amorphous Si₃N₄ film surface with NH₂ and NH site densities of 4.3 and 4.3 nm⁻², respectively, reaction Ru(tmm)(CO)3 → Ru(tmm)(CO)2* + CO (Ru(tmm)(CO)3 = tricarbonyl(trimethylenemethane)ruthenium) at a full inhibitor layer of dichlorodimethylsilane (bound by SiMe2Cl2 + H* → SiC2H6Cl* + HCl; 2.6 per nm²), less one molecule per cell,, 1.16 nm² supercell, gas pressure 10 Pa by transition-state theory on HSE06-D3(BJ)//r²SCAN+rVV10 (remark: not checked against measurements; an unconfirmed saddle; its edge-sharing tetrahedra may be unusually reactive; one patch of a glass that a learned potential made; the slab has a lower form; with estimated vibrations) -> log10 of the site-normalised net rate (s⁻¹) at 150 °C, parallel reactions not considered -15.6, log10 of the site-normalised net rate (s⁻¹) at 250 °C, parallel reactions not considered -12.7, log10 of the site-normalised net rate (s⁻¹) at 350 °C, parallel reactions not considered -10.7
bare W(110) slab, reaction BuPO3H2 → O2P(OH)Bu* + H* (by O-H scission; BuPO3H2 = butylphosphonic acid), 1.13 nm² supercell, gas pressure 10 Pa by transition-state theory on r²SCAN+rVV10 (remark: this method missed its lab check on sticking probabilities) -> log10 of the site-normalised net rate (s⁻¹) at 150 °C, parallel reactions not considered 4.3, log10 of the site-normalised net rate (s⁻¹) at 250 °C, parallel reactions not considered 4.3, log10 of the site-normalised net rate (s⁻¹) at 350 °C, parallel reactions not considered 4.3, log10 of the site-normalised net rate (s⁻¹) at 450 °C, parallel reactions not considered 4.2